- Mg2TeS in P-4m2: HSE06 computed band gap 2.50 eV
- SbSO in I4/mmm, No. 139, +2% uniaxial strain along [110]: HSE06 cell volume per atom 17.5 Å³/atom
- ZnAsP in I2_12_12_1, No. 24: r²SCAN+SOC E_form -0.17 eV atom⁻¹
- HfTiSe2Te2 in P3m1, No. 156: rVV10 frequency of the lowest Γ-point optical mode (negative values denote imaginary frequencies) 22.22 cm-1
- Al2Ga2PAsSb2 in Amm2, No. 38: LDA computed band gap 0.15 eV
- rock-salt SbAl in Fm-3m, No. 225: PBEsol electronic density of states near the Fermi level (within about 0.4 eV) 0.501 states/eV per atom, highest phonon frequency at q = 0 for the cell used in the calculation 211.8 cm-1
- BaK2HfSe3S in P1: HSE06 (remark: doubtful) directionally averaged hole effective mass (harmonic mean) 2.138 mₑ
- Ga6AsP3Sb2 in P1, No. 1: PBEsol (remark: without LO-TO splitting) maximum zone-center phonon frequency (no LO-TO splitting) 359 cm-1